Simulation summary

Task: estimate the HSE result for an O vacancy near the interface of SiO2-on-Si(001) (structure model 3) (5.7 Å into the amorphous SiO2 from interface 1, total charge 0, reaction: Si-Si + H2O → Si-OH + H-Si) (remark: one path at one site in one model; not checked against measurements).
Answer: E_IS − E(site⁰) − E(H2O, gas) -0.18 eV, transition-state energy, E_TS, with the bare neutral site and H2O in the gas phase as the energy zero 1.06 eV and final-state energy relative to the isolated neutral site and gas-phase H2O -2.05 eV